Crystal & Symmetry & System & Method & Remark & CBM effective mass [mₑ] \\
\hline
ordered WSe$_{1.25}$Te$_{0.75}$ & Cm, no. 8 & - & PBE+D3(BJ) & doubtful & 0.42 \\
ordered Sc$_{0.5}$Al$_{0.5}$N & R$\bar{3}$m, no. 166 & +3% [11$\bar{2}$0] uniaxial strain, lateral dimensions fixed & PBEsol & doubtful & 0.36 \\